First-principles data

crystal & symmetry & case & functional & remark & formation energy [eV] \\
\hline
LaPdGaN & P4/nmm & neutral Pd vacancy, 32-atom cell, from the pure elements & TM & doubtful: it includes the strain energy of another functional's geometry & 2.20 \\
Ba$_2$PdZn$_3$Ga$_4$ & P$\bar{4}$m2 & neutral vacancy on the barium sublattice, 30-atom cell, from the pure elements & DFT (r2SCAN) & - & 3.29 \\
MgZn$_2$S$_2$Se & Cm & neutral vacancy on the magnesium sublattice, 36-atom cell, from the pure elements & DFT (LDA) & doubtful: it includes the strain energy of another functional's geometry & 5.64 \\
UPdGa & P31m & neutral vacancy on the uranium sublattice, 27-atom cell, from the pure elements & MACE-MPA-0 (machine-learned potential) & - & 1.62 \\
Sc6ZrSe8 & I4/mmm & neutral Se vacancy (5-fold site), 30-atom cell, from the pure elements & SCAN & doubtful: it includes the strain energy of another functional's geometry & 3.80 \\
Pd$_3$Te$_8$ & R$\bar{3}$ & neutral vacancy on the palladium sublattice, 33-atom cell, Pd-rich & DFT (r2SCAN) & - & 1.35 \\
Mg4Au3Ga & P4/mmm & neutral Au-on-Ga antisite, 32-atom cell, from the pure elements & DFT (r2SCAN) & doubtful & -1.17 \\
PtSbAs & P213 & neutral As-on-Pt antisite, 48-atom cell, from the pure elements & OFR2 & doubtful: it includes the strain energy of another functional's geometry & 2.59 \\
cryolite (Na$_3$AlF$_6$) & - & neutral vacancy on the sodium sublattice (8-fold site), 40-atom cell, from the pure elements & SevenNet-l3i5 (machine-learned potential) & - & 4.99 \\
HfMoCr4 & F-43m & neutral Hf vacancy, 24-atom cell, from the pure elements & DFT (r2SCAN) & - & 4.12 \\
Sr$_2$MgAu$_4$Ge$_3$ & P$\bar{4}$m2 & neutral magnesium-on-gold antisite (site 3 of 3), 30-atom cell, from the pure elements & MACE-MPA-0 (machine-learned potential) & - & 1.21 \\
Mo$_3$VS$_3$Te$_5$ & P1 & neutral sulfur interstitial, 24-atom cell, from the pure elements & rMS-RPBEl & doubtful: it includes the strain energy of another functional's geometry & 1.29 \\
In2GaP3 & Cm & neutral Ga vacancy (site 1 of 2), 36-atom cell, from the pure elements & DFT (r2SCAN) & - & 4.64 \\
cubic spinel CdIn$_2$O$_4$ & - & neutral interstitial zinc atom, 28-atom cell, from the pure elements & DFT (r2SCAN) & doubtful: it includes the strain energy of another functional's geometry & 2.89 \\
YRh$_2$Bi$_2$ & Pmmn & neutral bismuth interstitial, 30-atom cell, from the pure elements & hybrid DFT (HSE06) & doubtful: it includes the strain energy of another functional's geometry & 1.88 \\
YScN$_2$ & P2/m & neutral yttrium-on-scandium antisite (site 2 of 2), 24-atom cell, from the pure elements & r2SCAN+D3(BJ)-ATM+SOC & doubtful: it includes the strain energy of another functional's geometry & 0.58 \\
Mg4CuGa & C2/c & neutral Mg interstitial, 24-atom cell, from the pure elements & r2SCAN+SOC & doubtful: it includes the strain energy of another functional's geometry & 0.97 \\
Ca$_3$RhFeO$_6$ & R$\bar{3}$c & neutral vacancy on the oxygen sublattice, 44-atom cell, from the pure elements & DFT (PBEsol) & - & 3.50 \\
Ca$_2$Ag$_3$AlSn$_4$ & P$\bar{4}$m2 & neutral vacancy on the calcium sublattice, 30-atom cell, from the pure elements & hybrid DFT (HSE06) & doubtful: it includes the strain energy of another functional's geometry & 2.68 \\
La2Zn4GaAl3 & P-4m2 & neutral Zn-on-La antisite, 30-atom cell, from the pure elements & r2SCAN+SOC & doubtful: it includes the strain energy of another functional's geometry & 4.26 \\
TiTa2Nb6 & C2/m & neutral Ti vacancy, 36-atom cell, from the pure elements & DFT (r2SCAN) & - & 2.97 \\
Zr$_5$Cu$_3$ & P4/mmm & neutral vacancy on the zirconium sublattice (site 1 of 3), 32-atom cell, Zr-rich & DFT (LDA) & doubtful: it includes the strain energy of another functional's geometry & 2.85 \\
Pt$_2$SSe$_2$Te & Pm & neutral vacancy on the selenium sublattice (site 1 of 4), 24-atom cell, from the pure elements & PET-MAD-S 1.6 (machine-learned potential) & doubtful: it includes the strain energy of another functional's geometry & 2.29 \\
Sc$_8$C$_3$Se$_4$O & R$\bar{3}$m & neutral interstitial hydrogen atom, 32-atom cell, from the pure elements & optB88-vdW & doubtful: it includes the strain energy of another functional's geometry & 0.44 \\